Calculated properties

When Ba4Ge3O10 (I4/mmm, tetragonal) (in the unit cell of Ba4Sn3O10) is calculated with hybrid DFT (HSE06), the theoretical band gap is 1.28 eV.
We ran optB88-vdW on L21 NbCo2Al and found that its magnetic moment is 0.50 μB per atom. Experimentally, it has a saturation moment per atom of 0.338 μB (L2_1).
We ran DFT (r2SCAN) on Hf2Nb2Ga (I4/mmm, tetragonal) and found that its density is 10.79 g/cm³, its mean distance to the nearest neighbour is 2.867 Å, its lattice constant a is 3.394 Å, its lattice constant c is 16.37 Å and its mean distance from the Ga site to its 8 nearest neighbours is 2.893 Å.
When LaNi2B2C (I4/mmm, tetragonal) is calculated with DFT (LDA), the density of states within about 0.2 eV of the Fermi level is 0.354 states/eV per atom.